When CaAuBi2 (P4/nmm) is calculated with r2SCAN+rVV10, the Vzz(Au) is -2.03 ×10²¹ V/m², the ηQ(Au) is 0.00, the magnitude of e²qQ/h at the Au site is 26.9 MHz and the highest nuclear quadrupole resonance frequency of gold is 13.4 MHz.

We ran r2SCAN+rVV10 on AgHgBrF2 (P21/m) and found that its Vzz(Hg) is -21.2 ×10²¹ V/m², its ηQ(Hg) is 0.69, its magnitude of e²qQ/h at the Hg site is 198 MHz and its highest nuclear quadrupole resonance frequency of mercury is 107 MHz.

When La2IrAu (P21/m) is calculated with r2SCAN, the Vzz(Ir) is -27.3 ×10²¹ V/m², the ηQ(Ir) is 0.03, the magnitude of e²qQ/h at the Ir site is 539 MHz, the highest nuclear quadrupole resonance frequency of iridium is 269 MHz, the Vzz(Au) is 23.8 ×10²¹ V/m² and the ηQ(Au) is 0.79.

When Sr2IrN2 (I4/mmm) is calculated with r2SCAN, the Vzz(Ir) is -73.0 ×10²¹ V/m² and the ηQ(Ir) is 0.00.

When Sr2Ir2Si2B (C2/m) is calculated with r2SCAN, the Vzz(Ir) is 6.43 ×10²¹ V/m² and the ηQ(Ir) is 0.19.

When Hf2VPt (P4/mmm) is calculated with r2SCAN, the Vzz(Hf) is 1.26 ×10²¹ V/m², the magnitude of e²qQ/h at the Hf site is 103 MHz and the highest nuclear quadrupole resonance frequency of hafnium is 22.1 MHz.

We ran r2SCAN+U+rVV10 on CuAu2InO6 (C2/c) and found that its Vzz(Au) is 18.9 ×10²¹ V/m² and its ηQ(Au) is 0.48.

We ran r2SCAN on Ti4Mn3Au (P4/mmm) and found that its Vzz(Au) is -18.2 ×10²¹ V/m², its ηQ(Au) is 0.00, its magnitude of e²qQ/h at the Au site is 241 MHz and its highest nuclear quadrupole resonance frequency of gold is 120 MHz.

When HgBePO4 (Pna21) is calculated with r2SCAN, the Vzz(Hg) is 20.1 ×10²¹ V/m², the ηQ(Hg) is 0.57, the magnitude of e²qQ/h at the Hg site is 188 MHz and the highest nuclear quadrupole resonance frequency of mercury is 99.1 MHz.

When La2Cu3AuGa4 (P-4m2) is calculated with r2SCAN, the Vzz(Au) is -5.59 ×10²¹ V/m² and the ηQ(Au) is 0.00.

We ran r2SCAN+rVV10 on C18H14AuCl2PSe (P-1) and found that its Vzz(Au) is 21.7 ×10²¹ V/m², its ηQ(Au) is 0.69, its magnitude of e²qQ/h at the Au site is 288 MHz and its highest nuclear quadrupole resonance frequency of gold is 155 MHz.

We ran r2SCAN on Pt2CuAu8 (C2/m) and found that its Vzz(Pt) is 2.81 ×10²¹ V/m² and its ηQ(Pt) is 0.59.

We ran r2SCAN on BaAgAu2Zn2 (P-3m1) and found that its Vzz(Au) is 18.0 ×10²¹ V/m², its ηQ(Au) is 0.00, its magnitude of e²qQ/h at the Au site is 238 MHz and its highest nuclear quadrupole resonance frequency of gold is 119 MHz.

We ran r2SCAN+rVV10 on Hg2GeI6 (C2/m) and found that its Vzz(Hg) is -11.7 ×10²¹ V/m², its ηQ(Hg) is 0.96, its magnitude of e²qQ/h at the Hg site is 110 MHz and its highest nuclear quadrupole resonance frequency of mercury is 62.6 MHz.

When AuIn (Pnma) is calculated with r2SCAN, the Vzz(Au) is -7.88 ×10²¹ V/m², the ηQ(Au) is 0.71, the magnitude of e²qQ/h at the Au site is 104 MHz and the highest nuclear quadrupole resonance frequency of gold is 56.3 MHz.

When Ni3Pd3Pt (R-3) is calculated with r2SCAN, the Vzz(Pt) is -1.00 ×10²¹ V/m² and the ηQ(Pt) is 0.00.

We ran r2SCAN on Mg2IrIn3 (P63/mmc) and found that its Vzz(Ir) is -7.86 ×10²¹ V/m² and its ηQ(Ir) is 0.00.

When Cu2PtSi (Imm2) is calculated with r2SCAN, the Vzz(Pt) is -2.99 ×10²¹ V/m², the ηQ(Pt) is 0.92 and the ηQ(Si) is 0.43.

We ran r2SCAN on Ba4Mg3In2 (C2/m) and found that its Vzz(In) is 11.3 ×10²¹ V/m², its ηQ(In) is 0.42, its magnitude of e²qQ/h at the In site is 211 MHz and its highest nuclear quadrupole resonance frequency of indium is 34.7 MHz.

When HgPu2F7 (P-1) is calculated with r2SCAN+U, the Vzz(Hg) is -4.69 ×10²¹ V/m², the ηQ(Hg) is 0.82, the magnitude of e²qQ/h at the Hg site is 43.9 MHz and the highest nuclear quadrupole resonance frequency of mercury is 24.3 MHz.

When Y2FeRh2Ir2B4 (Fmmm) is calculated with r2SCAN, the Vzz(Ir) is -11.7 ×10²¹ V/m², the ηQ(Ir) is 0.30, the magnitude of e²qQ/h at the Ir site is 231 MHz and the highest nuclear quadrupole resonance frequency of iridium is 117 MHz.

When Nb3Au (Cmmm) is calculated with r2SCAN, the Vzz(Au) is -16.6 ×10²¹ V/m², the ηQ(Au) is 0.74, the magnitude of e²qQ/h at the Au site is 219 MHz and the highest nuclear quadrupole resonance frequency of gold is 119 MHz.

When Sr4InGa (P-1) is calculated with r2SCAN, the Vzz(In) is 11.7 ×10²¹ V/m², the ηQ(In) is 0.68, the magnitude of e²qQ/h at the In site is 219 MHz, the highest nuclear quadrupole resonance frequency of indium is 35.1 MHz, the Vzz(Ga) is 5.29 ×10²¹ V/m² and the ηQ(Ga) is 0.94.

When Ba6Pt2Zn (P-31m) is calculated with r2SCAN, the Vzz(Zn) is 0.27 ×10²¹ V/m², the ηQ(Zn) is 0.00, the magnitude of e²qQ/h at the Zn site is 0.800 MHz and the highest nuclear quadrupole resonance frequency of zinc is 0.240 MHz.